strontium hafnium titanium oxide (Sr2HfTiO6) (No. 87), neutral V_{Hf}, cell size N_atoms = 40 by SCAN -> net spin magnetic moment per cell 4 μ_B, largest single-site spin moment (m_max) 0.404 μ_B
GeSi2N4 (No. 6), neutral V_{N} (site 5 of 8), cell size N_atoms = 28 by RPBE (remark: doubtful) -> net spin magnetic moment per cell 0.458 μ_B, largest single-site spin moment (m_max) 0.121 μ_B
KNaLi2Se2 (P4mm), Sb substituting for Se (site 1 of 2), 1 in 8 by DFT (LDA) (remark: doubtful) -> net spin magnetic moment per cell 0.332 μ_B, largest single-site spin moment (m_max) 0.083 μ_B
alpha-trisilicon tetranitride, neutral V_{Si} (site 2 of 2), cell size N_atoms = 28 by DFT-PBEsol -> net spin magnetic moment per cell 4.004 μ_B
cubic perovskite barium metastannate, neutral V_{Ba}, cell size N_atoms = 35 by PBE+D3(BJ) -> net spin magnetic moment per cell 1.986 μ_B, largest single-site spin moment (m_max) 0.104 μ_B
In4SbAs3 (No. 215), neutral V_{As}, cell size N_atoms = 32 by B3LYP -> net spin magnetic moment per cell 1 μ_B, largest single-site spin moment (m_max) 0.040 μ_B
MgZnSi2N4 (No. 7), neutral V_{Si} (site 1 of 2), cell size N_atoms = 32 by DFT-PBEsol (remark: doubtful) -> net spin magnetic moment per cell 4 μ_B
tausonite (strontium titanium trioxide), Nb_{Ti}, 1 of 8 replaced by AM05 (remark: doubtful) -> net spin magnetic moment per cell 0.114 μ_B, largest single-site spin moment (m_max) 0.028 μ_B
HfSnPtSe6 (P3m1), neutral Sn vacancy, 36-atom cell by r2SCAN+D3(BJ) (remark: doubtful) -> net spin magnetic moment per cell 0.224 μ_B, largest single-site spin moment (m_max) 0.207 μ_B
cubic disodium molybdate, neutral V_{Na}, cell size N_atoms = 28 by DFT-r2SCAN -> net spin magnetic moment per cell 1 μ_B, largest single-site spin moment (m_max) 0.109 μ_B
scandium aluminum nitride (Sc3Al2N5) (No. 139), O_{N} (next to 4 Al and 2 Sc), O doping level: 10% by DFT (LDA) (remark: doubtful) -> net spin magnetic moment per cell 0.002 μ_B, largest single-site spin moment (m_max) 0.000 μ_B
α-quartz germanium(IV) oxide, Ga_{Ge}, Ga doping level: 11.1% by DFT-PBEsol -> net spin magnetic moment per cell 1 μ_B